Calculated properties

1. Y3GaS6 [Cmc21, No. 36], temperature: 300: HSE06 c-axis κl at T = 300 K obtained by solving the BTE at the HSE06 level 3.84 W/(m K)
2. BiIrSe [P213]: r²SCAN+rVV10 calculated density 12.64 g/cc, signed distance to the hull of all other phases (positive above) -79 meV per atom, cohesive energy Ec 4.61 eV atom⁻¹; vs lab value: density = 12.82 g/cm³ (pyrite type, 298 K, ordered, X-ray density)